First-principles data

Within G0W0@ωB97X-D3(BJ)//ωB97X-D3(BJ), gaseous NO2 (name: nitrogen dioxide) (remark: not checked against measurements) is found to have a binding energy of occupied level 13 (counted from the highest, with levels of like energy grouped) of 34.1 eV, a binding energy of occupied level 14 (counted from the highest, with levels of like energy grouped) of 35.0 eV and a binding energy of occupied level 15 (counted from the highest, with levels of like energy grouped) of 39.3 eV.